Simulation summary

r2SCAN predicts that interstitial C (C_i) diffusion in Pd (palladium) (Fm-3m, cubic) (at the highest saddle for diffusion in three dimensions, C next to 4 Pd) (remark: run without spin, though r2SCAN would give the crystal moments; rough, from a coarse k-mesh) has an Ω_rel of 10.8 Å^3.
HSE06 predicts that Al on Si's site in 4H-SiC (P63mc) (in its lowest form at each charge) (remark: not checked against measurements) has a relaxation volume of the defect with charge 0 of 3.6 Å^3, a dE_f/dε for biaxial strain in the (001) plane, tension positive, q = 0 of -63 meV/%, a strain derivative of the defect formation energy for uniaxial stress along [100] (tensile strain positive), charge state 0, minimum over defect orientations of -72 meV/% and a strain derivative of the defect formation energy for uniaxial stress along [100] (tensile strain positive), charge state 0, maximum over defect orientations of -1 meV/%.
HSEsol predicts that Sn incorporated on the Hf sublattice in monoclinic hafnium dioxide (P2_1/c, monoclinic) (in its lowest form at each charge) (remark: not checked against measurements) has a relaxation volume in charge state -2 with the Fermi level at the valence band maximum of 17.3 Å^3, a ΔV_rel (q = -2, E_F = E_C) of 13.7 Å^3, a strain derivative of the defect formation energy, dE_f/dε, for biaxial tension in the (001) plane, q = -2, E_F at the VBM of -273 meV/% and a formation energy change per unit tensile strain under [100] uniaxial stress, q = -2, E_F at the valence band maximum of -183 meV/%.
DD-r2SCAN predicts that the As vacancy paired with H in an interstitial position in GaAs (gallium(III) arsenide) (in its lowest form at each charge) has a relaxation volume of the defect with charge 0 of -9.5 Å^3, a min. slope of formation energy vs. (001) biaxial tensile strain across orientational variants of the defect, charge 0 of -7 meV/%, a maximum dE_f/dε over defect orientations for biaxial tensile strain in the (001) plane, charge state 0 of 165 meV/%, a strain derivative of the defect formation energy for uniaxial stress along [110] (tensile strain positive), charge state 0, minimum over defect orientations of -24 meV/% and a strain derivative of the defect formation energy for uniaxial stress along [110] (tensile strain positive), charge state 0, maximum over defect orientations of 141 meV/%.
r2SCAN gives interstitial Al in Al3Ti (I4/mmm) (D022 structure) (remark: a host atom left its site as it relaxed) a defect relaxation volume (256-site supercell) of 22.5 Å^3 and a distance from the point-defect atom to the closest aluminum atom of 2.32 Å.
r2SCAN gives Ir on the Al site in IrAl (Pm-3m, cubic) a defect relaxation volume (108-site supercell) of 4.0 Å^3 and a Bader charge on the Ir antisite of -0.47 e.
PBEsol predicts that B in an interstitial position in Mo (molybdenum) (in the lowest form on its migration path) (remark: this method missed its lab check) has an Ω_rel of 9.5 Å^3.
r2SCAN predicts that In in an interstitial position in A-lanthanum(III) oxide (in the lowest form on its migration path) (remark: a rival form or path lies close; not checked against measurements) has a relaxation volume in charge state +1 with the Fermi level at the valence band maximum of 25.0 Å^3 and a ΔV_rel (q = +1, E_F = E_C) of 25.2 Å^3.
DD-r2SCAN predicts that Sb incorporated on the N sublattice in β-silicon nitride (in its lowest form at each charge) (remark: not checked against measurements) has a relaxation volume of the defect with charge 0 of 15.6 Å^3, a dE_f/dε for biaxial strain in the (001) plane, tension positive, q = 0 of -399 meV/%, a strain derivative of the defect formation energy for uniaxial stress along [100] (tensile strain positive), charge state 0, minimum over defect orientations of -307 meV/% and a strain derivative of the defect formation energy for uniaxial stress along [100] (tensile strain positive), charge state 0, maximum over defect orientations of 113 meV/%.
r2SCAN predicts that O substituting for Si in an off-center position in WSi2 (tungsten disilicide) (I4/mmm, tetragonal) has a defect relaxation volume (225-site supercell) of 0.1 Å^3, a distance from the point-defect atom to the closest silicon atom of 1.73 Å, a Δr(O), displacement of the defect atom from the site centre of 0.89 Å and a Bader charge of the O defect atom of -1.43 e.
PBEsol gives Ga on Al's site in B2 NiAl (Pm-3m) (remark: not checked against measurements) an Ω_rel of 0.2 Å^3, a dE_f/dε for biaxial strain in the (001) plane, tension positive of -2 meV/% and a strain derivative of the defect formation energy under uniaxial tension along [100] of 0 meV/%.
r2SCAN predicts that Al in an interstitial position in CuAu-I ordered In0.5Ga0.5As (an ordered alloy, in the lowest form on its migration path) (remark: not checked against measurements) has a relaxation volume in charge state +3 with the Fermi level at the valence band maximum of 28.6 Å^3 and a ΔV_rel (q = +3, E_F = E_C) of 74.7 Å^3.
RPBE predicts that F incorporated on the N sublattice in TiN (titanium mononitride) (remark: not checked against measurements) has an Ω_rel of 5.5 Å^3, a dE_f/dε for biaxial strain in the (001) plane, tension positive of -138 meV/% and a strain derivative of the defect formation energy under uniaxial tension along [100] of -56 meV/%.
HSE06 predicts that Zn incorporated on the Al sublattice in sapphire (aluminium oxide) (in its lowest form at each charge) (remark: not checked against measurements) has a relaxation volume in charge state -1 with the Fermi level at the valence band maximum of 5.8 Å^3, a ΔV_rel (q = -1, E_F = E_C) of -2.4 Å^3, a strain derivative of the defect formation energy, dE_f/dε, for biaxial tension in the (001) plane, q = -1, E_F at the VBM of -245 meV/% and a formation energy change per unit tensile strain under [100] uniaxial stress, q = -1, E_F at the valence band maximum of -86 meV/%.
DD-r2SCAN gives interstitial Ag in α-quartz SiO2 (P3221) (in its lowest form at each charge) (remark: not checked against measurements) a relaxation volume in charge state +1 with the Fermi level at the valence band maximum of 20.5 Å^3, a ΔV_rel (q = +1, E_F = E_C) of 41.2 Å^3, a strain derivative of the defect formation energy, dE_f/dε, for biaxial tension in the (001) plane, q = +1, E_F at the VBM of -104 meV/%, a dE_f/dε for uniaxial stress ∥ [100] (ε > 0 in tension, q = +1, E_F = E_VBM, min. over orientations) of -64 meV/% and a max ∂E_form/∂ε for [100] uniaxial stress, tension positive, maximum taken over orientations, charge state q = +1, ε_F = VBM of -6 meV/%.
HSE06 gives Ga on Sn's site in rutile SnO2 (P42/mnm) (in its lowest form at each charge) (remark: not checked against measurements) a relaxation volume in charge state -1 with the Fermi level at the valence band maximum of -3.9 Å^3, a ΔV_rel (q = -1, E_F = E_C) of -12.7 Å^3, a strain derivative of the defect formation energy, dE_f/dε, for biaxial tension in the (001) plane, q = -1, E_F at the VBM of 34 meV/% and a formation energy change per unit tensile strain under [100] uniaxial stress, q = -1, E_F at the valence band maximum of 7 meV/%.
r2SCAN predicts that Ru incorporated on the Ga sublattice in GaN (gallium(III) nitride) (in its lowest form at each charge) (remark: not checked against measurements) has a relaxation volume of the defect with charge 0 of 3.6 Å^3, a dE_f/dε for biaxial strain in the (001) plane, tension positive, q = 0 of -120 meV/%, a strain derivative of the defect formation energy for uniaxial stress along [100] (tensile strain positive), charge state 0, minimum over defect orientations of -80 meV/% and a strain derivative of the defect formation energy for uniaxial stress along [100] (tensile strain positive), charge state 0, maximum over defect orientations of -21 meV/%.
r2SCAN predicts that H bound to the N vacancy in MoN (molybdenum mononitride) (Pnma, orthorhombic) (H next to 6 Mo) (remark: rough, from a coarse k-mesh) has an Ω_rel of -1.0 Å^3.
r2SCAN predicts that F trapped at a vacancy of Al in Ni3Al (Pm-3m) (F next to 1 Al and 2 Ni, one Ni atom moved from its own site to a site of Al) (remark: run without spin, though r2SCAN would give the crystal moments; rough, from a coarse k-mesh) has an Ω_rel of 1.6 Å^3.
r2SCAN predicts that H in an interstitial position in bixbyite indium sesquioxide (in its lowest form at each charge) (remark: not checked against measurements) has a relaxation volume in charge state +1 with the Fermi level at the valence band maximum of 3.8 Å^3, a ΔV_rel (q = +1, E_F = E_C) of 9.2 Å^3, a min. slope of formation energy vs. (001) biaxial tensile strain across orientational variants of the defect, q = +1, E_F = VBM of -54 meV/%, a largest (most positive) strain derivative of the formation energy among defect orientations, (001) biaxial tension, charge state +1, Fermi level at the valence band maximum of -13 meV/%, a dE_f/dε for uniaxial stress ∥ [110] (ε > 0 in tension, q = +1, E_F = E_VBM, min. over orientations) of -20 meV/% and a max ∂E_form/∂ε for [110] uniaxial stress, tension positive, maximum taken over orientations, charge state q = +1, ε_F = VBM of 1 meV/%.
r2SCAN predicts that H in an interstitial position in Hf (hafnium) (P6_3/mmc, hexagonal) (another low site, H next to 6 Hf, 2.23 Å from the nearest ideal Hf site) (remark: rough, from a coarse k-mesh) has an Ω_rel of 1.6 Å^3.
RPBE gives Pd at a substitutional site in body-centered cubic tantalum metal (remark: the same calculation in PBEsol missed its lab check) an Ω_rel of -3.6 Å^3, a dE_f/dε for biaxial strain in the (110) plane, tension positive of 42 meV/% and a strain derivative of the defect formation energy under uniaxial tension along [100] of 10 meV/%.
HSEsol gives Sn on In's site next to a vacancy of Ga in InGaZnO4 (P2/m) (with its cations ordered, in its lowest form at each charge) (remark: not checked against measurements) a relaxation volume in charge state -2 with the Fermi level at the valence band maximum of 1.9 Å^3, a ΔV_rel (q = -2, E_F = E_C) of -5.4 Å^3, a strain derivative of the defect formation energy, dE_f/dε, for biaxial tension in the (001) plane, q = -2, E_F at the VBM of -163 meV/% and a formation energy change per unit tensile strain under [100] uniaxial stress, q = -2, E_F at the valence band maximum of -17 meV/%.
DD-r2SCAN predicts that Cu incorporated on the Y sublattice in cubic yttrium(III) oxide (Ia-3, cubic) (in its lowest form at each charge) (remark: not checked against measurements) has a relaxation volume of the defect with charge 0 of -13.8 Å^3.